Formula; Space group; Case; Method; Remark; Result
alpha-quartz SiO₂; -; Al_Si center, charge -1, atom: O with 1 Si at 1.58 Å and 1 Al at 1.73 Å, 1.7 Å from the defect; r2SCAN ΔSCF; "such values missed their lab check; r2SCAN's shift here is over 100% off that measured for like bonds"; "O 1s binding energy shift with respect to the pristine bulk -2.33 eV; O 1s initial-state CLS vs. defect-free bulk -2.22 eV; final-state relaxation contribution to the O 1s BE shift from the perfect-lattice value -0.11 eV"
gaseous Ru(O)H⁺; -; triplet, cation of: hydridooxoruthenium; B2GP-PLYP-D3(BJ)//ωB97X-D3(BJ); "the singlet is spin-contaminated, so the true gap may differ much; a ground state's spin is unsure"; Eel(S = 0) − Eel(S = 1) 0.10 eV
MoSi₂; I4/mmm, #139; Cu_Si center; RPBE; not checked against measurements; "formation energy above that of the most favorable Cu site, at the Mo-rich extreme where the formation energy of a native defect falls to zero 0.00 eV; formation energy above that of the most favorable Cu site, at the Si-rich extreme where the formation energy of a native defect falls to zero 2.88 eV; relative formation energy of Cu (most stable site = 0) at chemical potentials midway between the two limits 0.00 eV"
gaseous ReO(NMe2)⁻; -; doublet, anion of: (dimethylamido)oxorhenium; r2SCAN-D4//ωB97X-D3(BJ); -; relative electronic energy of the quartet state (doublet = 0) 0.36 eV
gaseous n-C5H12; -; name: pentane; r2SCAN-D4//ωB97X-D3(BJ); this method's mean absolute error is over its lab check's limit; vertical ionization potential 10.50 eV
a-InGaZnO₄ (low density, 5.53 g/cc); -; "In atom (with a share of the trapped electrons; neighbours O at 2.14, 2.23 and 2.25 Å; nearest metal Zn at 2.67 Å; 2.87 Å from the defect) at an O vacancy holding one H (charge -1; as H on metal; the missing O was bonded to 1 In, 1 Ga and 1 Zn; nearest metals Zn at 1.8 Å, In at 2.4 Å, Ga at 2.8 Å, In at 2.9 Å and Zn at 3.0 Å)"; LAK on r2SCAN geometries; "such values missed their lab check, which had only other elements; a learned potential made the glass; metals trap two of the electrons, and in HSE06 such forms are almost never as stable as charge +1; includes a lasting rearrangement of the glass"; "C_Q(¹¹⁵In) -340 MHz; EFG tensor asymmetry 0.75"
Ta((CH3)3CN)(N(CH3)2)2(NH3) adsorbed on N-terminated ε-TaN(10-11); -; -; RPBE//rev-vdW-DF2; the same calculation in rev-vdW-DF2 missed its lab check; energy of formation from Ta(s), CH₄(g), NH₃(g) and H₂(g) 5.96 eV
vacuum-separated Hf₀.₅Zr₀.₅O₂ (110) slab containing 8 cation planes and constructed from the tetragonal structure (space group P42/nmc); -; indexed on a 3.6 × 3.6 × 5.2 Å cell, Hf and Zr in alternate planes, with 2 H2O taken up on each face per 26 Å² cell; HSE06 on r2SCAN+rVV10 geometries; "this method missed its lab check; it may have no barrier to the lower form; sensitive to the arrangement of H; only metastable; the k-mesh can miss a band edge"; mean bulk-based ionization potential (IP) of the top and bottom surfaces 6.72 eV